DFT results

Crystal; Case; Functional; Remark; E_seg vs. interstitial solute in bulk Cu (E_seg < 0: segregation favored) [eV]
C at the fcc Cu Σ13 (320)[001] symmetric tilt boundary; most stable interstitial site, one solute atom per 0.69 nm²; DFT (r2SCAN); this method missed its lab check; -0.70